Simulation summary

r²SCAN predicts that In4As3Sb in P-4m2, No. 115 has an enthalpy of formation of -0.34 eV per atom.

r²SCAN gives PtCuGaIn in F-43m, No. 216 an enthalpy of formation of -0.22 eV per atom.